Q: What does DFT (r2SCAN) give for RuNi3Si8 (Pm-3m) ((001) in-plane biaxial strain of +1.6%)?
A: The mean atomic volume is 13.6 Å^3/atom.

Task: estimate the MACE-MPA-0 (machine-learned potential) result for La2PtCu (Amm2) (-2.4% biaxial strain in the (100) plane) (remark: without LO-TO splitting).
Answer: highest Γ-point phonon frequency 123 1/cm

Q: What does hybrid DFT (HSE06) give for LiYS2 (P-3m1)?
A: The computed minimum direct energy gap is 3.562 eV.

Q: What does hybrid DFT (HSE06) give for inverse Heusler Fe2CoGe?
A: The ΔEf is -0.08 eV atom⁻¹.

Task: estimate the PBEsol+DMFT result for ordered Hf0.5Ti0.5GeO4 (I-4).
Answer: maximum long-time d-shell magnetic moment in the paramagnetic phase 0.036 Bohr magnetons and largest instantaneous d-shell moment m_inst 1.149 Bohr magnetons

Q: What does MACE-MPA-0 (machine-learned potential) give for HgScOSe (C2/m) (remark: doubtful: it relaxed to a cell whose proportions differ from the given one's by over 8%)?
A: The mean atomic volume is 20.5 Å^3/atom.

Q: What does PBEsol+D3(BJ) give for Li2CaSe2 (P-3m1)?
A: The lowest zone-center optical phonon frequency (negative if imaginary) is 109.4 1/cm.

Task: estimate the rMS-RPBEl result for Cs2AuCdI (P4/nmm).
Answer: mean atomic volume 53.6 Å^3/atom